Calculated properties

Compound, Symmetry, Case, Functional, Computed minimum direct band gap [eV], measured
NaInSiO₄, I4̄, -, SCAN0, 5.894, -
tungstenite (tungsten disulfide), P6₃/mmc, -, optB88-vdW, 1.782, "smallest direct gap 1.98 eV (300 K, A exciton transition energy, exciton binding not added)"
Lu₂OSeF₂, R3̄m, -2% (112̄0) biaxial strain, DFT-PBEsol, 2.809, -
MgScIrPb, F4̄3m, using the MgScIrSn cell parameters, DFT-PBEsol, 0.535, -